Simulation summary

compound & symmetry & theory & cell volume per atom [Å³ per atom] \\
\hline
InAl3P3Sb & Pmm2 & r2SCAN+rVV10 & 24 \\